Calculated properties

r2SCAN+rVV10 run on α-cristobalite SiO2(101) with 4.9 single silanols per nm², reaction O-Hf(C5H5)(NMe2)2* + NH3 → O-Hf(C5H5)(NH2)(NMe2)* + HNMe2 (co-reactant's ligand exchange; following O-H* + HfCp(NMe2)3 → O-Hf(C5H5)(NMe2)2* + HNMe2; the grafted Hf is bonded to one O of the surface), 1.63 nm² cell (remark: not checked against measurements) finished: adsorption energy before reaction (negative if bound) = -0.74 eV, reaction energy from separated reactants to separated products, best site found = -0.04 eV
PW6B95-D3(BJ)//ωB97X-D3(BJ) run on product complex of the gas-phase silylation Ru(C2H5)Cp(CO)2 + SiH4 → Ru(C2H5)(SiH3)(CO)2 + CpH, spin singlet (remark: not checked against measurements) finished: ΔH_298 with respect to the isolated reactants = 53.5 kJ/mol
LAK with a full core hole on r2SCAN geometries run on amorphous In-Zn oxide (In:Zn = 1:3), O atom (neighbours Zn at 1.94 Å (which has 4 O), Zn at 2.01 Å (4 O), Zn at 2.03 Å (4 O), In at 2.06 Å (5 O)), defect-free, quenched sample 3, rearranged to a lower form, 1 eV broadening, energy scale calibrated to ZnO's measured peak (remark: such values missed their lab check; a learned potential made the glass) finished: leading-edge position of the O K-edge XAS at σ_abs = 0.25 Mb = 531.68 eV, centre of gravity of the oxygen K-edge X-ray absorption spectrum over 528–548 eV = 538.85 eV, O K-edge NEXAFS peak position (1st of 4) = 533.7 eV, O K-edge absorption peak energy (2nd of 4 peaks) = 538.8 eV, energy position of peak 3 of 4 in the O K-edge absorption spectrum = 543.1 eV, X-ray absorption peak energy Ep (O K edge, 4th of 4 peaks) = 547.2 eV
ωB97M-V//r2SCAN+rVV10 run on amorphous Al2O3 surface bearing 7.2 OH groups per nm², reaction Ta(NMe2)5 → Ta(NMe2)4* + NMe2* (Ta(NMe2)5 = pentakis(dimethylamido)tantalum), simulation cell cross-section 1.11 nm² (remark: r2SCAN+rVV10 missed its lab check on barriers; a higher saddle may lie on the way; a lower path may exist; crowded by its periodic images; one patch of a glass that a learned potential made; other bonds change too; the slab has a lower form) finished: transition-state energy referenced to the reactants at infinite separation = 1.15 eV
r2SCAN+rVV10//rev-vdW-DF2 run on the reaction Ni(iPr-dad)* → Ni(CH3CH(CH2)NCHCHNCH(CH3)CH3)* + H* on Ni-terminated δ-Ni2Si(100) (axes b < a < c), iPr-dad: 1,4-diisopropyl-1,4-diazabutadiene (remark: this method puts whole depositions too far uphill) finished: ΔE_rxn (species adsorbed separately) = 0.57 eV
HSE06 (partly with r2SCAN force constants) + T-matrix and Boltzmann transport run on indium(III) phosphide, H atom occupying a P lattice site, off-centre H configuration, q = +2, n_def = 1 × 10^20 cm^-3, phonon–electron scattering omitted (remark: the same calculation in r2SCAN missed its lab check on dopants that give free carriers) finished: average phonon-defect scattering rate at 0.5 THz due to the mass difference only = 0.0030 ns⁻¹, average phonon-defect scattering rate at 1 THz due to the mass difference only = 0.055 ns⁻¹, average phonon-defect scattering rate at 1.5 THz due to the mass difference only = 0.38 ns⁻¹, average phonon-defect scattering rate at 2 THz due to the mass difference only = 2.1 ns⁻¹, average phonon-defect scattering rate at 3 THz due to the mass difference only = 2.4 ns⁻¹
TASK on r2SCAN geometries run on InP (F-43m) with O on 3.12% of the P sites (6.1×10²⁰ cm⁻³), periodic array of neutral dopants, at the undoped r2SCAN+rVV10 lattice, no spin-orbit coupling (remark: not checked against measurements; its carriers are neither clearly free nor bound) finished: VBM energy of the doped crystal relative to the pristine VBM, after alignment at the host cores = -0.064 eV, spectral weight PKm(k) of the valence band edge state = 94 %, atom-projected weight of O at the valence band edge EV = 0.9 %, difference in valence band edge energy between spin channels (minority minus majority) = 0.011 eV
r2SCAN+rVV10 run on O vacancy near the interface of SiO2 on polar 4H-SiC surfaces, 0.9 Å into the amorphous SiO2 from interface 1, the Si face, (0001), of 4H-SiC against SiO2, total charge 0, reaction: Si-Si + H2O → Si-OH + H-Si (remark: one path at one site in one model; the bonds that change differ from those named; an end point may not be fully relaxed; not checked against measurements) finished: reaction energy = -0.20 eV
harmonic transition-state theory on rev-vdW-DF2 run on bond scission of adsorbed CCHCHCHCO that gives CCHCCHCO* and H* on cobalt (0001) (remark: this method missed its lab check on barriers) finished: log10(kf/s⁻¹) at 200 °C = 8.6, log10(kf/s⁻¹) at 300 °C = 9.4, log10(kf/s⁻¹) at 400 °C = 10.0, common logarithm of the rate constant of the back reaction in s⁻¹ per site, at 300 °C and unit coverages = 8.7
ωB97X-D3(BJ) run on gaseous Htriaz⁻, doublet, anion of: 1,3-diisopropyltriazene (remark: more diffuse functions might bind the anion more; the ion is at best metastable) finished: Hirshfeld group charge of NH = -0.12 e, minimum Hirshfeld spin population of an individual CH3 moiety = 0.01, highest integrated spin density on one CH3 moiety (Hirshfeld partitioning) = 0.03, minimum Hirshfeld spin population of an individual CH moiety = 0.02, highest integrated spin density on one CH moiety (Hirshfeld partitioning) = 0.05, lowest Hirshfeld spin population on one N atom that bears no H = 0.37
r2SCAN meta-GGA run on Ga-Nb co-doped m-ZrO2 (P21/c), 6.25 cat% Ga and 6.25 cat% Nb, stress-free, Zr28Ga2Nb2O64 SQS supercell, one configuration (remark: not checked against measurements) finished: shortest edge length of the pseudo-cubic unit cell = 5.130 angstrom, intermediate pseudo-cubic cell parameter = 5.172 angstrom, longest pseudocubic lattice constant = 5.342 angstrom
r2SCAN meta-GGA run on LaHg3 (P63/mmc), after r2SCAN structural relaxation finished: Fermi velocity averaged over the Fermi surface = 5.37 ×10⁵ m/s
PBEsol ΔSCF on r2SCAN+rVV10 geometries run on clean TiN(100) surface, surface Ti atom (bonded to H and 5 N; 0.1 Å above the adsorbate-free surface's top heavy atom) beside reacted EtCOOH (split into C3H5O2 (on Ti) and H (on Ti)), areal coverage of 0.86 per square nanometer (remark: its lab check passed, but had no case like this; other products may be lower) finished: Ti 2p3/2 binding energy shift relative to the substrate peak = 0.14 eV
B3LYP-D4/C-PCM run on the intermediate in the aqueous cleavage of the Hf-O bond of Hf(OH)3-OHf(OH)3 (a cluster model of HfO2) by H3PO4, 3 further explicit waters, etchant at 1 mol/L, a path on which the metal first binds the new group; at this point: with the bond whole and a new group other than water on the metal finished: Hf–O distance to the leaving group = 2.160 angstrom
DFT (PBEsol) run on Hf2Al3 (Fdd2), r²SCAN meta-GGA geometry, axes labelled b, a, c from longest to shortest finished: Fermi velocity averaged over the Fermi surface = 4.07 ×10⁵ m/s
LAK + Boltzmann transport with a constant mean free path run on LaRhZn (Pnma), r2SCAN structure, axes b < a < c (remark: the same calculation in r2SCAN missed its lab check; so anisotropic that a polycrystal's value can lie far from the mean) finished: Hall carrier concentration nH at 295 K (from the magnitude of the mean RH) = 1.38 ×10²² cm⁻³, Hall mobility at 295 K normalized to a 1 nm mean free path = 1.89 cm² V⁻¹ s⁻¹